Calculated properties

trigonal AuCuSn2 [P-3m1]
functional: revPBE+D3(BJ)
calculated band gap: 0.00 eV

full-Heusler MnNi2Sn
functional: r2SCAN+rVV10
calculated band gap: 0.00 eV

orthorhombic IrCo5 [Amm2], at 6 GPa
functional: DFT (PBE)
calculated band gap: 0.00 eV

orthorhombic AgCuHgI4 [P222], +2.4% biaxial strain in the (100) plane
functional: GFN1-xTB (tight binding)
calculated band gap: 2.82 eV